DFT results

When N-site Br in CuBC₄N₄ in #215 (1 of 16 replaced) is calculated with MS0 (remark: doubtful: it includes the strain energy of another functional's geometry), the substitution energy is 3.3 eV.
When Bi-site Mg in Bi₂SrO₆ in #162 (1 of 6 replaced) is calculated with WC (remark: doubtful: it includes the strain energy of another functional's geometry), the substitution energy is 1.3 eV.
When Ga-site Ge (site 1 of 2) in Ga₂In₅As₇ in #8 (1 of 6 replaced) is calculated with r2SCAN (remark: doubtful), the substitution energy is 1.1 eV.
When Mg-site Ge in MoMgN₂ in #194 (1 of 8 replaced) is calculated with MACE-MPA-0 (machine-learned potential), the substitution energy is 4.1 eV.
We ran HSE06 on O-site N in RhMnAsO in #129 (1 of 8 replaced) (remark: doubtful: it includes the strain energy of another functional's geometry) and found that its substitution energy is 3.1 eV.
We ran PET-OMat-S (machine-learned potential) on Na-site Cd in GaNaCl₄ in #19 (1 of 4 replaced) and found that its substitution energy is 3.0 eV.
We ran LDA on Si-site Al in InMgSiN₃ in #9 (1 of 8 replaced) (remark: doubtful: it includes the strain energy of another functional's geometry) and found that its substitution energy is 2.1 eV.
When S-site I in LuSBr in #59 (1 of 8 replaced) is calculated with rVV10, the substitution energy is 2.4 eV.
We ran GAM on S substituting for O (1-fold site) in Bi2TiO5 in Cmc21 (1 in 20) (remark: doubtful: it includes the strain energy of another functional's geometry) and found that its substitution energy is 2.5 eV.
We ran r2SCAN on Ba substituting for Na in KNa2VO4 in I-42m (1 in 8) and found that its substitution energy is 0.0 eV.
When Bi-site Re in eulytine (Bi₄Si₃O₁₂) (1 of 8 replaced) is calculated with SCAN+rVV10, the substitution energy is 3.4 eV.
We ran OFR2 on Nb-site La (site 1 of 3) in NbSe₂ in #187 (1 of 12 replaced) (remark: doubtful: it includes the strain energy of another functional's geometry) and found that its substitution energy is 0.2 eV.
We ran r2SCAN on Si-site Sb (8-fold site) in Ni₄CaSi₆ in #121 (1 of 18 replaced) and found that its substitution energy is 0.9 eV.
When Te-site P (next to 3 Ag and 3 Sb) in Ag₄GeSb₃Te₈ in #166 (1 of 16 replaced) is calculated with r2SCAN+SOC (remark: doubtful: it includes the strain energy of another functional's geometry), the substitution energy is 0.7 eV.
We ran PBEsol on Ge-site Fe (site 3 of 3) in CaGeO₃ wollastonite in #2 (1 of 6 replaced) and found that its substitution energy is 2.4 eV.
When Si-site Al in Ge₅Si in #157 (1 of 6 replaced) is calculated with r2SCAN+D3(BJ)+SOC (remark: doubtful: it includes the strain energy of another functional's geometry), the substitution energy is 0.3 eV.
We ran LDA on Mo-site Zr in AlB2-type MoB₂ (1 of 18 replaced) (remark: doubtful: it includes the strain energy of another functional's geometry) and found that its substitution energy is -2.0 eV.
We ran LDA on Bi-site Te (5-fold site) in BiAt in #12 (1 of 12 replaced) (remark: doubtful: it includes the strain energy of another functional's geometry) and found that its substitution energy is 0.9 eV.
We ran HSE06+D3(BJ) on Se-site P in ordered ZrS₁.₅Se₀.₅ in #12 (1 of 6 replaced) (remark: doubtful: it includes the strain energy of another functional's geometry) and found that its substitution energy is 2.9 eV.
When Bi-site Sb (next to 6 Cu) in Bi₂Sn₄Cu₅Au in #156 (1 of 6 replaced) is calculated with r2SCAN+SOC (remark: doubtful: it includes the strain energy of another functional's geometry), the substitution energy is -0.4 eV.
We ran HSE06 on Y-site La (next to 2 As and 4 Se) in Y₄AsSe₃ in #139 (1 of 16 replaced) (remark: doubtful: it includes the strain energy of another functional's geometry) and found that its substitution energy is -0.1 eV.
When Nb-site Ag (5-fold site) in Nb₄BaO₆ in #123 (1 of 16 replaced) is calculated with r2SCAN, the substitution energy is 4.0 eV.
We ran r2SCAN-L on La substituting for Ca (next to 1 Ca, 12 Pt and 3 Sr) in SrCa3Pt8 in Cm (1 in 9) (remark: doubtful: it includes the strain energy of another functional's geometry) and found that its substitution energy is -0.4 eV.
When Te-site Sb in Pt₂TaSe₅Te in #8 (1 of 6 replaced) is calculated with MACE-MPA-0 (machine-learned potential) (remark: doubtful: it includes the strain energy of another functional's geometry), the substitution energy is 1.0 eV.
When Ti-site Al in TiS₃ in #11 (1 of 8 replaced) is calculated with r2SCAN+D3(BJ), the substitution energy is 2.9 eV.
We ran HSE06 on O-site N (site 4 of 4) in RbSO₄F in #2 (1 of 16 replaced) and found that its substitution energy is 2.0 eV.
When Ge-site Fe in CdGeP₂ chalcopyrite (1 of 8 replaced) is calculated with r2SCAN+rVV10, the substitution energy is 1.4 eV.
We ran PBEsol on Ni-site Bi in HNiOF in #160 (1 of 7 replaced) and found that its substitution energy is 0.3 eV.
We ran r2SCAN on Ag-site Pt in delafossite AlAgO₂ in #166 (1 of 7 replaced) and found that its substitution energy is 0.8 eV.
When Ni-site Mg in Ni₃N in #182 (1 of 18 replaced) is calculated with LDA (remark: doubtful: it includes the strain energy of another functional's geometry), the substitution energy is -0.3 eV.
We ran LDA on Cd-site In (site 1 of 2) in Zn₂Cd₂S₃Se in #160 (1 of 8 replaced) (remark: doubtful: it includes the strain energy of another functional's geometry) and found that its substitution energy is 1.0 eV.
We ran PET-OMat-S (machine-learned potential) on Sc-site Cd (site 1 of 4) in TiHfSc₄O₁₀ in #8 (1 of 12 replaced) and found that its substitution energy is 7.3 eV.